Crystal  Symmetry  Functional  Result
Ni4AuZn5  P4/mmm  DFT (r2SCAN)  plasma frequency 6.17 eV; rms Fermi velocity 7.62 ×10⁵ m/s; resistivity times mean free path 10.8 ×10⁻¹⁶ Ω m²; lowest plasma frequency 5.62 eV; highest plasma frequency 7.15 eV; resistivity times mean free path along best axis 8.83 ×10⁻¹⁶ Ω m²
Tl2VBr4  Pbam  r2SCAN+U+rVV10  hole mass (along a) 1.9 m_e; hole mass (along c) 2.7 m_e; hole mass (along b) 2.9 m_e